monoclinic Cs2PdIClBr2 (Pm, no. 6); RS-DDH; calculated Eg: 4.06 eV
cubic perovskite TlMnF3, -1% axial strain in the [001] direction; HSE06; calculated Eg: 4.24 eV
cristobalite-type GeO2 (P41212, no. 92), -0.8% axial strain in the [110] direction; GW (G0W0@PBEsol); calculated Eg: 6.00 eV; vs expt.: unstrained GeO2 (rutile, P42/mnm): band gap = 4.68 eV
monoclinic Mg2Ru3O8 (C2/m, no. 12); LDA; calculated Eg: 0.00 eV